DFT results

Task: estimate the r2SCAN + transition-state theory with a kT/h prefactor result for a vacant oxygen site near the boundary between the Al$_2$O$_3$ overlayer and arsenic-terminated In$_{0.5}$Ga$_{0.5}$As(001) (1.8 Å into the amorphous Al2O3 from interface 1, the upper As-terminated (001) face of In0.5Ga0.5As against Al2O3, total charge +1, reaction: H in the O vacancy → the vacancy + H on a nearby anion) (remark: one path at one site in one model; an end point may not be fully relaxed; more than one step, with one saddle converged; not checked against measurements).
Answer: log10(k$_{forward}$ [s⁻¹]), ZPE included, at 125 °C -1.3 and log10(k$_{forward}$ [s⁻¹]), ZPE included, at 400 °C 4.7

Q: What does ωB97M-V//r2SCAN+rVV10 give for WCl$_5$ on wurtzite-type ZnO(10-10) bearing 3.0 singly coordinated OH, 3.0 bridging OH and 3.0 molecular H$_2$O per nm² (undissociated, 0.75 molecules/nm²) (remark: not checked against measurements; a bond of the surface opens)?
A: The binding energy to the surface (negative if bound) is -3.26 eV.

Task: estimate the optB88-vdW//rev-vdW-DF2 result for H$_2$O/CoAl(110) with mixed Al/Co termination (remark: the same calculation in rev-vdW-DF2 missed its lab check).
Answer: ΔE$_{ads}$ (negative for stable adsorption) -0.47 eV

Task: estimate the ωB97M-V/SMD//B3LYP-D4 result for the aqueous cleavage of the Si-O bond of C6H18O3Si3 (SMILES C[Si]1(C)O[Si](C)(C)[O:2][Si:1](C)(C)O1, between its mapped atoms) by OH⁻ (explicit solvation by 3 further H2O, 1 mol dm⁻³ etchant, by an associative mechanism) (remark: this method missed its lab check).
Answer: gas-phase electronic term ΔE‡_gas of the Gibbs energy of activation at 25 °C -60.1 kJ mol⁻¹, implicit solvation term in ΔG‡ (25 °C) 56.4 kJ mol⁻¹, vibrational zero-point term in the activation Gibbs energy at T = 25 °C 10.3 kJ mol⁻¹, ΔH$_{therm}$ contribution to ΔG‡(25 °C) -2.2 kJ mol⁻¹ and −TΔ‡S (25 °C) 60.4 kJ mol⁻¹